First-principles data

formula  system  functional  remark  V_2 − V_1 (mean electrostatic potential at each layer's atoms, layers numbered from the bottom) [mV]  V_3 − V_2 (mean electrostatic potential at each layer's atoms, layers numbered from the bottom) [mV]  V_4 − V_3 (mean electrostatic potential at each layer's atoms, layers numbered from the bottom) [mV]
4-layer GaS stack in AbbA BccB CbbC AccA stacking order  site order: bottom to top, uppercase = anion  LDA  not checked against measurements  -17.4  0.0  17.4